Calculated properties

Calculations on Fe incorporated on the C sublattice (Fe_{C}) in 3C-SiC with r2SCAN yield a N_unpaired (q = +3) of 3, a N_unpaired (q = +2) of 2, a N_unpaired (q = +1) of 1, a N_unpaired (q = 0) of 0.0, a Fe site-projected magnetic moment inside the PAW augmentation sphere, defect charge +3 of 2.38 Bohr magnetons and a Fe site-projected magnetic moment inside the PAW augmentation sphere, defect charge +2 of 1.92 Bohr magnetons.

With r2SCAN, we obtain for the W interstitial (Wᵢ) in zincblende AlP (remark: the spin is unsure; a lower state may be missing) a N_unpaired (q = +3) of 3, a N_unpaired (q = +2) of 2, a N_unpaired (q = +1) of 1, a N_unpaired (q = 0) of 0.0, a W site-projected magnetic moment inside the PAW augmentation sphere, defect charge +3 of 1.97 Bohr magnetons and a W site-projected magnetic moment inside the PAW augmentation sphere, defect charge +2 of 1.31 Bohr magnetons.